First-principles data

DFT-r2SCAN gives In diffusion via vacancies in NbC (space group No. 225) (occupying the Nb lattice site, associated with a missing Nb atom) (remark: not checked against measurements; an upper bound; activation energies built on it missed their lab check) a barrier to long-range 3D migration of 3.96 eV and a peak energy of the highest impurity–vacancy exchange step, measured from the most strongly bound impurity–vacancy pair of 1.47 eV.

optB86b-vdW on r2SCAN geometries gives Bi diffusion via vacancies in Ta2C (space group No. 164) (occupying the Ta lattice site, associated with a missing Ta atom) (remark: not checked against measurements; activation energies built on it missed their lab check) an in-plane migration barrier, (001) plane of 5.36 eV, an upper bound on the barrier to 3D long-range migration, E_m of 7.50 eV and a peak energy of the highest impurity–vacancy exchange step, measured from the most strongly bound impurity–vacancy pair of 5.36 eV.

optB86b-vdW on r2SCAN geometries predicts that interstitial Ni diffusion in Mo3Si (space group No. 223) (remark: not checked against measurements) has a barrier to long-range 3D migration of 0.49 eV and a solution energy at the highest saddle point, relative to bulk Ni of 4.96 eV.

RPBE on r2SCAN geometries gives Ta diffusion via vacancies in Ni2Si (space group No. 62) (substitutional on the Ni site, paired with a Ni vacancy, b < a < c setting) (remark: not checked against measurements; activation energies built on it missed their lab check) a migration barrier E_m (∥ [010]) of 1.58 eV, an upper bound on the barrier to 3D long-range migration, E_m of 2.06 eV and a peak energy of the highest impurity–vacancy exchange step, measured from the most strongly bound impurity–vacancy pair of 1.36 eV.

DFT-PBEsol predicts that migration of the Cr_Ta–V_Ta pair in theta-TaN (path: the lowest for long-range travel within one plane) (remark: not checked against measurements) has a migration barrier E_m of 3.34 eV, a ΔV_m (> 0 if the migration barrier rises under compression) of 3.2 Å3, a dE_m/dε for in-plane biaxial strain, (001) plane (ε > 0 in tension) of -143 meV/%, a minimum strain derivative of the migration barrier over orientations, uniaxial stress along [100] (tensile strain positive) of -113 meV/% and a max. dE_m/dε over orientations (uniaxial stress ∥ [100], tensile ε > 0) of 74 meV/%.

DFT-PBEsol predicts that diffusion of the interstitial C along the coincidence interface of NiAl(110) with Si-terminated 3C-SiC(111) (matched at 10:14 surface cells, rotated by 10.9°, SiC strained by 1.4% and -0.6%) (remark: the same calculation in r2SCAN missed its lab check; an idealized interface) has a ΔE_m ([001]) of 2.12 eV, a ΔE_m ([1-10]) of 1.84 eV, a lowest-direction migration energy relative to bulk of 1.42 eV and a migration barrier in the easiest direction minus the bulk's, plus the segregation energy of -0.62 eV.

PBEsol on r2SCAN geometries predicts that Os diffusion via vacancies in TiSi2 (space group No. 63) (substituting for Ti, with an Ti vacancy partner, cell setting a < c < b) (remark: not checked against measurements; an upper bound; activation energies built on it missed their lab check) has a migration barrier E_m (∥ [100]) of 4.46 eV, an upper-bound migration barrier for diffusion in the (010) plane of 5.01 eV, an upper bound on the barrier to 3D long-range migration, E_m of 6.72 eV and a peak energy of the highest impurity–vacancy exchange step, measured from the most strongly bound impurity–vacancy pair of 3.97 eV.

DFT-PBEsol gives diffusion of the interstitial B along the (211) twin boundary in C11b MoSi2 (remark: not checked against measurements; some host atoms leave their sites in the lowest form) a ΔE_m ([1-20]) of 0.99 eV, a ΔE_m ([21-5]) of 0.99 eV, a lowest-direction migration energy relative to bulk of -0.95 eV and a migration barrier in the easiest direction minus the bulk's, plus the segregation energy of -2.00 eV.

DFT-r2SCAN gives Ni-Si divacancy in NiSi (space group Pnma) (remark: this method missed its lab check on diffusion in compounds; the path runs obliquely to this direction) an energy barrier for migration in the a direction, E_m of 1.00 eV and an E_a for diffusion ∥ a, including the formation energy, stoichiometric material at 300 °C of 3.38 eV.

DFT-r2SCAN gives Cu diffusion via vacancies in RhSi (space group No. 62) (substitutional on the Si site, paired with a Si vacancy, b < a < c setting) (remark: not checked against measurements; activation energies built on it missed their lab check) a migration barrier E_m (∥ [010]) of 0.53 eV, an upper bound on the barrier to 3D long-range migration, E_m of 1.69 eV and a peak energy of the highest impurity–vacancy exchange step, measured from the most strongly bound impurity–vacancy pair of 0.36 eV.

PBEsol on r2SCAN geometries predicts that Sn diffusion via vacancies in TaB2 (space group No. 191) (occupying the Ta lattice site, associated with a missing Ta atom) (remark: not checked against measurements; activation energies built on it missed their lab check) has an in-plane migration barrier, (001) plane of 5.30 eV, an upper bound on the barrier to 3D long-range migration, E_m of 8.22 eV and a peak energy of the highest impurity–vacancy exchange step, measured from the most strongly bound impurity–vacancy pair of 1.08 eV.

DFT-r2SCAN predicts that interstitial N diffusion in theta-Al2O3 (path: the lowest for long-range travel along one line, charge -1) (remark: not checked against measurements) has a migration barrier E_m of 0.92 eV, a ΔV_m (> 0 if the migration barrier rises under compression) of -1.4 Å3, a dE_m/dε for in-plane biaxial strain, (001) plane (ε > 0 in tension) of 72 meV/% and a dE_m/dε (uniaxial stress ∥ [100], tensile ε > 0) of 54 meV/%.

DFT-r2SCAN gives interstitial He diffusion in MgO (path: the lowest for long-range travel, charge 0) (remark: not checked against measurements) a migration barrier E_m of 0.79 eV, a ΔV_m (> 0 if the migration barrier rises under compression) of 3.3 Å3, a dE_m/dε for in-plane biaxial strain, (001) plane (ε > 0 in tension, min. over orientations) of -196 meV/%, a strain derivative of the migration barrier for biaxial strain in the (001) plane (tensile positive), maximum over orientations of 28 meV/%, a minimum strain derivative of the migration barrier over orientations, uniaxial stress along [110] (tensile strain positive) of -134 meV/% and a max. dE_m/dε over orientations (uniaxial stress ∥ [110], tensile ε > 0) of 13 meV/%.

DFT-r2SCAN gives Co diffusion via vacancies in ZrC (space group No. 225) (occupying the Zr lattice site, associated with a missing Zr atom) (remark: not checked against measurements; a lower path may be missing; activation energies built on it missed their lab check) a barrier to long-range 3D migration of 4.46 eV and a peak energy of the highest impurity–vacancy exchange step, measured from the most strongly bound impurity–vacancy pair of 4.46 eV.

DFT-PBEsol gives interstitial Be diffusion in InP (path: the lowest for long-range travel, charge +2) a migration barrier E_m of 0.93 eV.

RPBE predicts that vacancy-mediated diffusion of substitutional S paired with a vacancy on the Al sublattice along the Σ3 (112)[1-10] symmetric tilt boundary of CsCl-type NiAl (remark: not checked against measurements; may depend on the cell's width; the defect's lowest form includes an antisite, and might come apart; a path might leave an antisite behind; a lower path may exist) has a ΔE_m ([1-10]) of 1.73 eV, a ΔE_m ([11-1]) of 1.88 eV, a lowest-direction migration energy relative to bulk of -0.20 eV and a migration barrier in the easiest direction minus the bulk's, plus the segregation energy of -0.78 eV.

RPBE gives diffusion of the pair of substitutional Ag and a vacancy on Ru sites along the Σ5 (310)[001] symmetric tilt grain boundary in CsCl-type RuAl (remark: not checked against measurements; a path might leave an antisite behind) a ΔE_m ([1-30]) of 4.18 eV, a lowest-direction migration energy relative to bulk of 0.49 eV and a migration barrier in the easiest direction minus the bulk's, plus the segregation energy of -0.85 eV.

DFT-r2SCAN gives Ge diffusion via vacancies in PtAl2 (space group No. 225) (occupying the Al lattice site, associated with a missing Al atom) (remark: not checked against measurements; activation energies built on it missed their lab check) a barrier to long-range 3D migration of 1.30 eV and a peak energy of the highest impurity–vacancy exchange step, measured from the most strongly bound impurity–vacancy pair of 1.30 eV.

PBEsol on r2SCAN geometries predicts that interstitial vanadium diffusion in Ti2N (space group No. 136) (remark: not checked against measurements) has a migration barrier E_m (∥ [001]) of 0.34 eV, a barrier to long-range 3D migration of 1.24 eV and a solution energy at the highest saddle point, relative to bulk V of 4.85 eV.

DFT-PBEsol predicts that diffusion of the pair of substitutional Mn and a vacancy on Al sites in bulk L12 Al3Sc (remark: not checked against measurements) has a migration activation energy of 1.19 eV.

DFT-r2SCAN gives diffusion of the interstitial H along the coincidence interface of Si-terminated CoSi2(111) with N-terminated wurtzite AlN(000-1) (matched at 9:13 surface cells, rotated by 13.9°, AlN strained by 0.7% and 0.7%) (remark: this method missed its lab check; an idealized interface) a ΔE_m ([-101]) of 1.02 eV, a ΔE_m ([1-21]) of 1.02 eV, a lowest-direction migration energy relative to bulk of 0.82 eV and a migration barrier in the easiest direction minus the bulk's, plus the segregation energy of -0.19 eV.

PBEsol on r2SCAN geometries gives In diffusion via vacancies in V2N (space group No. 162) (occupying the V lattice site, associated with a missing V atom) (remark: not checked against measurements; activation energies built on it missed their lab check) a migration barrier E_m (∥ [001]) of 3.21 eV, an upper bound on the barrier to 3D long-range migration, E_m of 3.25 eV and a peak energy of the highest impurity–vacancy exchange step, measured from the most strongly bound impurity–vacancy pair of 3.20 eV.

DFT-HSE06 predicts that Ag migration by the interstitial mechanism in Si2N2O (space group Cmc21) (path: the lowest for long-range travel along one line, charge 0) (remark: not checked against measurements) has a migration barrier E_m of 0.47 eV and a ΔV_m (> 0 if the migration barrier rises under compression) of 1.3 Å3.